- SmAuGa (Pnma): DFT (r2SCAN) bulk modulus 94 GPa
- K₃BiO₃ (P2₁3, no. 198): DFT (r2SCAN) electronic permittivity by r2SCAN 3.12
- AgAlSeS (Cc, no. 9): HSE06+D3 net moment 0.00 μB per atom
- ErBiCl₆ (Amm2, no. 38): r²SCAN+rVV10 shear modulus 17 GPa, Young's modulus 43 GPa
- MgFe2PdO6 (R3), temperature: 300: DFT (r2SCAN) (remark: without scattering by spins) lattice thermal conductivity in its best direction at 300 K by the Boltzmann equation in r2SCAN 11.02 W/(m K), mean lattice thermal conductivity with one isotope of each element at 300 K by the Boltzmann equation in r2SCAN 10.91 W/(m K), lattice thermal conductivity along a at 300 K by the Boltzmann equation in r2SCAN 11.02 W/(m K), lattice thermal conductivity along b at 300 K by the Boltzmann equation in r2SCAN 11.02 W/(m K), lattice thermal conductivity along c at 300 K by the Boltzmann equation in r2SCAN 10.44 W/(m K)
- CuAu₂AsTe₄ (I4̄2m, no. 121): the bands' velocities (r²SCAN, with PBEsol's spin-orbit correction) plasma energy in r2SCAN 2.14 eV
- BiTeO4 (Cc): r²SCAN+rVV10 volume 13.8 Å³ per atom
- Na₃Lu(PO₄)₂ (Pnnm, no. 58): r²SCAN0 static permittivity 13.7
- Li₂CaBr₄ (C2/m, no. 12): DFT (r2SCAN) shear modulus 8 GPa, Young's modulus 20 GPa
- SrRuO₄ (I4₁/a, no. 88): DFT (r2SCAN) largest atomic moment 0.80 μB, magnetisation 0.00 T, lead of parallel spins over the best other order -9 meV per magnetic atom
- ordered GeTe₀.₇₅S₀.₂₅ (R3m, no. 160): DFT (r2SCAN) net moment 0.00 μB per atom
- hexagonal tungsten monocarbide: DFT (r2SCAN) logarithmic mean energy of the phonons that couple in r2SCAN 42.5 meV, product of λ and the phonons' mean square energy in r2SCAN 542 meV²
- delta-hafnium(III) nitride: DFT (r2SCAN) shear modulus 164 GPa, Young's modulus 413 GPa [expt.: shear modulus 202 GPa (cubic), Young's modulus 420 GPa (ceramic, 298 K, stoichiometric, porosity unknown)]
- PdV₂O₆ (C2/c, no. 15): r²SCAN+U lattice thermal conductivity along a at 300 K by the Boltzmann equation in r2SCAN+U 4.37 W/(m K), lattice thermal conductivity along b at 300 K by the Boltzmann equation in r2SCAN+U 2.79 W/(m K), lattice thermal conductivity along c at 300 K by the Boltzmann equation in r2SCAN+U 4.13 W/(m K), lattice thermal conductivity in its best direction at 300 K by the Boltzmann equation in r2SCAN+U 5.05 W/(m K), free path beyond which half of the heat is carried at 300 K by the Boltzmann equation in r2SCAN+U 8.1 nm, mean lattice thermal conductivity with one isotope of each element at 300 K by the Boltzmann equation in r2SCAN+U 3.70 W/(m K)
- Nb₃Al₂ (P4/mbm, no. 127), (100) surface plane: DFT (r2SCAN) surface energy 2.42 J/m²
- Mo₄GaAlC₂ (P6̄m2, no. 187): r²SCAN, Reuss's bound at 300 K Reuss bulk modulus at 300 K by r2SCAN 194.0 GPa
- Ca3Al3N5 (P-1): r²SCAN+rVV10 bulk modulus 125 GPa
- Mn2Pd5Sn (Pbam): r²SCAN+rVV10 energy of formation -0.53 eV per atom
- TaRhP (Pnma): DFT (r2SCAN) shear modulus 82 GPa, Young's modulus 224 GPa
- calcium dioxide (CaO₂) (I4/mmm, no. 139): hybrid DFT (HSE06) calculated least direct gap 5.05 eV
- BiCuTe₂ (Pnma, no. 62): r²SCAN+rVV10 free path beyond which half of the heat is carried at 300 K by the Boltzmann equation in r2SCAN 44.0 nm, share of the heat-carrying phonons' scattering that is by four-phonon collisions at 300 K by the Boltzmann equation in r2SCAN 15.2 %
- Ba₆NpO₈ (Fm3̄m, no. 225): hybrid DFT (HSE06) calculated band gap 2.54 eV
- ordered Ga₀.₅Al₀.₅P (P4̄m2, no. 115), temperature: 300, mass of: Al, mass: 69.7: Boltzmann equation in r²SCAN, with Al's mass set to 69.7 mean lattice thermal conductivity at 300 K by the Boltzmann equation in r2SCAN, with one element's mass changed 104.90 W/(m K), lattice thermal conductivity in its best direction at 300 K by the Boltzmann equation in r2SCAN, with one element's mass changed 104.99 W/(m K), lattice thermal conductivity in its worst direction at 300 K by the Boltzmann equation in r2SCAN, with one element's mass changed 104.73 W/(m K), ratio of the best direction's lattice thermal conductivity to the worst's at 300 K by the Boltzmann equation in r2SCAN, with one element's mass changed 1.00, mean lattice thermal conductivity with one isotope of each element at 300 K by the Boltzmann equation in r2SCAN, with one element's mass changed 110.36 W/(m K), mean width of the phonons, as a share of their frequency, at 300 K by the Boltzmann equation in r2SCAN, with one element's mass changed 0.62 %
- ordered WSe₀.₅S₁.₅ (P3m1, no. 156): vdW-DF-cx energy of formation -0.81 eV per atom
- Cu₂CdZn₃Ga₂S₈ (P1, no. 1), (001) surface plane: DFT (r2SCAN) surface energy 0.48 J/m²
- copper(II) metavanadate (CuV₂O₆) (P1̄, no. 2): r²SCANh calculated least direct gap 3.08 eV, density 3.93 g/cm³, energy above competing phases -7 meV/atom
- Al₂V₄O₉ (P3̄c1, no. 165): an independent-particle absorption spectrum (r²SCAN, shifted to HSE06's gap) calculated height of the onset of absorption above the band gap 0.00 eV, birefringence at 589 nm 1.497, refractive index at 589 nm 3.19
- BiMoO₄ (P1̄, no. 2), temperature: 300: Boltzmann equation in the hybrid HSE06 mean width of the phonons, as a share of their frequency, at 300 K by the Boltzmann equation in HSE06 4.00 %, share of the lattice thermal conductivity that is tunnelling between modes at 300 K by the Boltzmann equation in HSE06 19.96 %
- Ti2WB2 (P4/mbm), (211) surface: DFT (r2SCAN) surface energy 3.15 J/m²
- SmFe₂Ge₂ (I4/mmm, no. 139): DFT (r2SCAN) (remark: 4f moments left out) largest atomic moment 2.79 μB, magnetisation 0.72 T, size of the spin polarisation at Fermi level 14 %, lead of parallel spins over the best other order 27 meV per magnetic atom
- TiV₂N (P4/nmm, no. 129): r²SCAN, from the Fermi surface mean plasma frequency 3.00 eV
- Ca₂LaRuO₆ (Pc, no. 7): hybrid DFT (HSE06) free path beyond which half of the heat is carried at 300 K by the Boltzmann equation in HSE06 24.8 nm, share of the heat-carrying phonons' scattering that is by four-phonon collisions at 300 K by the Boltzmann equation in HSE06 16.3 %